copper cadmium aluminum telluride CuCdAlTe$_{3}$ in Cm, Mn at the Cu position, on 1 of 6 sublattice sites | r²SCAN (remark: doubtful: the moment doesn't fit the electron count, so bands are partly filled on this k-mesh) | net spin magnetisation per cell 4.25 Bohr magnetons | maximum local spin moment 4.444 Bohr magnetons
monoclinic RuScSr2O6 in C2/m, #12, neutral oxygen vacancy (5-fold site), 30-atom simulation cell | r2SCAN+D3(BJ) (remark: not the ground state) | net spin magnetisation per cell 9 Bohr magnetons | maximum local spin moment 2.015 Bohr magnetons